Within r2SCAN meta-GGA, the (0001) facet of Co2Al5 (P63/mmc, #194) (treated as non-magnetic) is found to have a surface energy of 1.59 J/m^2.